Computed values

## ordoñezite (zinc antimonate), neutral vacant Zn site, supercell size: 36 atoms
PBEsol results
remark: doubtful: the moment doesn't fit the electron count, so bands are partly filled on this k-mesh
net spin moment of the cell: 1.492 μB
largest spin moment on one atom: 0.189 μB

## ordered MoSe0.5Te1.5 (No. 156), neutral vacant Te site (site 2 of 3), supercell size: 24 atoms
mBJ results
net spin moment of the cell: 0.064 μB
largest spin moment on one atom: 0.025 μB

## Ba2TiMnO6 (barium titanium manganese oxide) (No. 225), Pb dopant on a Ba site, site fraction 1/8
PBEsol+U results
remark: not the ground state
net spin moment of the cell: 12 μB
largest spin moment on one atom: 2.633 μB

## ordered MgS0.875Se0.125 (No. 156), P dopant on a S site (site 3 of 7), 4.76% P doping
PBE results
net spin moment of the cell: 0.999 μB
largest spin moment on one atom: 0.585 μB